| compound | symmetry | theory | remark | VRH shear modulus G [GPa] | Hill-averaged Young's modulus [GPa] | stiffness matrix element C11 [GPa] | stiffness matrix element C12 [GPa] | stiffness matrix element C13 [GPa] | stiffness matrix element C33 [GPa] |
|---|---|---|---|---|---|---|---|---|---|
| Mg4ZrAg5 | P4/mmm | SevenNet-0 (machine-learned potential) | - | 13.09 | 36.85 | 75.84 | 57.67 | 65.50 | 70.71 |
| Ti2FeN | P63/mmc | r²SCAN | doubtful | 68.59 | 176.3 | 286.6 | 143.1 | 49.91 | 212.9 |